{"compound": "gas-phase reaction CH2CHI → CH2CH + I", "method": "PBE0-D3(BJ)", "reaction enthalpy at 298 K [kJ/mol]": 265.7, "reaction entropy at 298 K and 1 bar [J/(mol K)]": 131}
{"compound": "equilibrium in water between reactants [NbOF4(H2O)]⁻ + HF and products [NbF5(OH)]⁻ + H2O", "method": "r²SCAN-D4/SMD//B3LYP-D4 with no outer waters", "remark": "not checked against measurements, and ωB97M-V/SMD's mean absolute error on binding constants is 8.1 log units", "log10 of the equilibrium constant at 25 °C": 4.3}
{"compound": "gas-phase reaction Al(OiPr)3 + HF → AlF(OiPr)2 + iPrOH", "method": "CCSD(T)//PBE0-D3(BJ)", "remark": "not checked against measurements", "reaction enthalpy at 298 K [kJ/mol]": -42.7}
{"compound": "amorphous In-Zn oxide (In:Zn = 2:1)", "system": "In atom (bonded to 6 O at 2.07 to 2.27 Å), defect-free, quenched sample 1", "method": "r²SCAN with semicore states", "remark": "such values missed their lab check, which had only other elements; a learned potential made the glass", "quadrupole coupling C_Q of ¹¹⁵In [MHz]": 122}
{"compound": "amorphous Zr2Al2O7 network", "system": "reaction Al-O + H2O → Al-OH + H-O of one molecule with one Al-O bond, at one 1.82 Å bond picked as typical, with the attacked Al bonded to 5 O, and the leaving O to 1 Al and 2 Zr at angles of 108° and 136° to the bond", "method": "rev-vdW-DF2 on r²SCAN+rVV10 geometries", "remark": "barely checked against measurements; a learned potential made the glass; other bonds change too; probably about 0.2 eV too low, to judge by coupled cluster on molecules; the search is unsure in glasses with a metal; includes the molecule's move from another atom, where it may react more easily; next to no barrier is left with zero-point energy; the attacked bond doesn't fully break; a higher saddle may lie on the way", "activation barrier (from the molecule's lowest state beside the bond) [eV]": 0.05}
{"compound": "free pair of neutral bromine and lutetium atoms", "system": "lowest electronic state found, head-on collision, by centre-of-mass energy", "method": "scalar-relativistic r²SCAN", "remark": "not checked against measurements", "distance of closest approach (at 1000 eV) [Å]": 0.673, "distance of closest approach (at 3000 eV) [Å]": 0.4967}
{"compound": "N(CH3)2 on Ti5Si3(0001) with mixed Si/Ti termination", "system": "1.44 nm² cell", "method": "RPBE//rev-vdW-DF2", "remark": "not checked against measurements; the surface itself rearranges; its magnetic state may differ from rev-vdW-DF2's", "mean formation energy per adsorbate (4.9 per nm², against CH4(g), NH3(g) and H2(g)) [eV]": 2.29}
{"compound": "the gas-phase ion-pair formation e⁻ + CBr2I → CBr2⁺ + I⁻ + e⁻", "method": "B2GP-PLYP-D3(BJ)//ωB97X-D3(BJ)", "remark": "not checked against measurements", "thermochemical threshold energy at 0 K [eV]": 7.55}
{"compound": "α-cristobalite SiO2(101) with a surface chlorine density of 4.9 nm⁻²", "system": "etch step (*O)3SiCl + HF(g) + HF(g) → (*O)3SiF + HCl(g) + HF(g) (HF replacing Cl, with a second HF as the proton's relay), 1.63 nm² cell", "method": "rev-vdW-DF2//r²SCAN+rVV10", "remark": "not checked against measurements", "co-adsorption energy of both molecules before reaction (negative if bound) [eV]": -0.54, "reaction energy (from the separated reactants to the separated products) [eV]": -0.47, "reaction energy (from the separated reactants to the adsorbed products, before desorption) [eV]": -0.94, "desorption energy of both gaseous products [eV]": 0.46}
{"compound": "amorphous Ga-Zn-O with Ga:Zn = 1:5", "system": "Zn atom (bonded to 3 O; 2.81 Å from the defect) at an O vacancy (charge 0; the missing O was bonded to 1 Ga and 2 Zn; nearest metals Ga at 1.6 Å, Zn at 1.7 Å, Zn at 2.4 Å, Zn at 2.8 Å and Zn at 2.8 Å)", "method": "r²SCAN", "remark": "not checked against measurements; a learned potential made the glass; with the core hole its sign may differ", "initial-state Zn 1s binding-energy shift (relative to its element's mean in the defect-free film) [eV]": 1.34, "initial-state Zn 1s binding-energy shift (relative to the same atom without the defect) [eV]": 0.09}
{"compound": "HCHO/Al3Ta(110) (Al-terminated)", "method": "r²SCAN+rVV10//rev-vdW-DF2", "remark": "the same calculation in rev-vdW-DF2 missed its lab check", "adsorption energy (negative if bound) [eV]": -1.74, "formation energy (against CH4(g), H2O(g) and H2(g)) [eV]": 0.87}
{"compound": "hydroxylated m-HfO2(-111) slab with 2.3 singly coordinated and 2.3 bridge-bonded OH groups per nm² of surface", "system": "C atom (in C7H9Ru; bonded to 2 H and 2 C) of the adsorbed product of the step O-H* + Ru(EtCp)2 → O-Ru(EtCp)* + EtCpH, coverage 0.76 per nm²", "method": "r²SCAN+rVV10", "remark": "the product may have lower forms", "shortest bond length C-H [Å]": 1.09, "longest bond length C-H [Å]": 1.10, "shortest bond length C-C [Å]": 1.50, "longest bond length C-C [Å]": 1.52, "height above the adsorbate-free surface's top heavy atom [Å]": 2.6}
{"compound": "the gas-phase reaction BFCl2 → BFCl + Cl", "method": "CCSD(T)//PBE0-D3(BJ)", "remark": "not checked against measurements", "bond dissociation enthalpy at 298 K [kJ/mol]": 497.5}
{"compound": "slab of Pca2_1 Hf0.5Zr0.5O2(111) in contact on both sides with the (111) surface of short-circuited chromium electrodes", "system": "6 cation planes thick, ordered alloy, bcc Cr strained to fit the film, abrupt single-domain model, polarization counted from cubic fluorite, at the interface that the polarization points toward", "method": "r²SCAN+rVV10", "remark": "not checked against measurements; the electrode is strained by up to 6.0%", "areal density of contacts from the film's Zr to the electrode's Cr [per nm²]": 13.3, "shortest length of contacts from the film's Zr to the electrode's Cr [Å]": 3.00, "mean length of contacts from the film's Zr to the electrode's Cr [Å]": 3.22}
{"compound": "interstitial hydrogen in amorphous gallium zinc oxide (Ga:Zn = 5:1)", "system": "174-atom sample no. 3", "method": "HSE06", "remark": "a learned potential made the glass; not checked against measurements; the RPA puts such levels lower in energy", "transition level below conduction band (+1/-1, between each charge's most stable site, counting only the hydride at -1) [eV]": -0.24, "transition level below conduction band (+1/-1, between each charge's most stable site) [eV]": -0.24}
{"compound": "C (carbon)", "space_group": "Fd-3m, no. 227", "system": "intrinsic-type stacking fault on the (111) plane, under 2% tensile biaxial strain in the plane, repeated every 47 Å", "method": "HSE06 on r²SCAN geometries", "remark": "not checked against measurements; a shift away from the gap comes only from the repetition", "calculated band gap narrowing [eV]": 0.019, "valence band edge relative to the perfect crystal's [eV]": 0.046, "conduction band edge relative to the perfect crystal's [eV]": 0.028}